Q: What does r²SCAN+rVV10 give for the reaction Ru(C6H6)(chd) → C12H13Ru* + H* (by C-H scission; Ru(C6H6)(chd) = (benzene)(1,3-cyclohexadiene)ruthenium) at a full inhibitor layer of bis(dimethylamino)dimethylsilane (bound by SiMe2(NMe2)2 → SiC6H17N2* + ½ H2; 1.9 per nm²), less one molecule per cell, on bare Ru(0001) slab (1.57 nm² supercell)?
A: The reacting C–H bond distance at the saddle point is 1.49 Å, the reacting H–Ru bond distance at the saddle point is 1.67 Å and the reacting C–Ru bond distance at the saddle point is 2.15 Å.